tetragonal Na₂SrAsF [P4/mmm, No. 123]
functional: AK13
remark: doubtful
hole mass (harmonic mean over directions): 0.470 m_e

YZnAsO [R-3m]
functional: PBEsol
hole mass (harmonic mean over directions): 0.287 m_e
shear modulus (Hill average): 53.32 GPa
Young's modulus (Hill average): 135.7 GPa
elastic constant C11: 177.9 GPa
elastic constant C12: 69.04 GPa

rhombohedral Ba₃MgO₄ [R3̄c, No. 167]
functional: r2SCAN+D4
remark: doubtful
hole mass (harmonic mean over directions): 1.242 m_e

rhombohedral NaAg₂GaCl₆ [R3, No. 146]
functional: r2SCAN
hole mass (harmonic mean over directions): 2.897 m_e

triclinic LiAgAl₂Se₃Te [P1, No. 1]
functional: r2SCAN
remark: doubtful
hole mass (harmonic mean over directions): 1.754 m_e

rhombohedral CdLaLuSiO₆ [R3, No. 146]
functional: PBEsol
hole mass (harmonic mean over directions): 2.269 m_e
shear modulus (Hill average): 57.85 GPa
Young's modulus (Hill average): 154.4 GPa
elastic constant C11: 274.1 GPa
elastic constant C12: 137.1 GPa

rhombohedral ordered Ga₀.₄Al₀.₆P₀.₆As₀.₄ [R3m, No. 160]
functional: optB88-vdW
hole mass (harmonic mean over directions): 0.242 m_e

tetragonal Zn₂PbGeP₄ [I4̄, No. 82]
functional: AK13
hole mass (harmonic mean over directions): 0.212 m_e

NaH2I [P21/m]
functional: r2SCAN+D3(BJ)
remark: doubtful
hole mass (harmonic mean over directions): 1.281 m_e

MgBeHg2S4 [I-42m]
functional: TASK
hole mass (harmonic mean over directions): 0.460 m_e

triclinic Ga₂Si₄O₁₁ [P1̄, No. 2]
functional: HSE06+D3(BJ)
remark: doubtful
hole mass (harmonic mean over directions): 4.608 m_e

LaCuSnS3 [Ama2]
functional: r2SCAN
hole mass (harmonic mean over directions): 0.769 m_e

orthorhombic scandium vanadate (ScVO₄) [Cmcm, No. 63]
functional: vdW-DF3-opt1
remark: doubtful
hole mass (harmonic mean over directions): 1.945 m_e

monoclinic ScYTa₂O₈ [P2, No. 3]
functional: HSE06
remark: doubtful
hole mass (harmonic mean over directions): 2.600 m_e

rhombohedral Sn₃SbO₄F₃ [R3, No. 146]
functional: LDA
hole mass (harmonic mean over directions): 1.721 m_e

monoclinic Ga₂BNP₂ [Cm, No. 8]
functional: LDA
remark: doubtful: the gap is so narrow that the bands may be inverted
hole mass (harmonic mean over directions): 0.286 m_e

cubic Sn₆SiO₈ [F4̄3m, No. 216]
functional: r2SCAN
remark: doubtful
hole mass (harmonic mean over directions): 1.489 m_e

tetragonal Ba₃Y₂S₆ [I4/mmm, No. 139]
functional: LDA
hole mass (harmonic mean over directions): 0.651 m_e

trigonal RbScCdF₆ [P312, No. 149]
functional: LDA
remark: doubtful
hole mass (harmonic mean over directions): 7.000 m_e

HfNF [R-3m]
functional: LDA (VWN)
hole mass (harmonic mean over directions): 1.352 m_e

tetragonal PbCaF₄ [P4/mmm, No. 123]
functional: SCAN+rVV10
hole mass (harmonic mean over directions): 2.309 m_e

monoclinic W₃Te₅Se [Cm, No. 8]
functional: r2SCAN
hole mass (harmonic mean over directions): 1.236 m_e

tetragonal ordered Hg₀.₂Zn₀.₈S [I4̄, No. 82]
functional: r2SCAN+SOC
hole mass (harmonic mean over directions): 0.366 m_e

orthorhombic Sr₂MgSbAs [Cmc2₁, No. 36]
functional: WC
hole mass (harmonic mean over directions): 0.392 m_e
energy of mixing from Sr2MgSb2 and Sr2MgAs2 in the Cmc21 structure: -6.081 meV/atom